DFT results

According to r2SCAN meta-GGA, tetragonal Sc5GaS4 (#87) has a bulk modulus K of 95 GPa.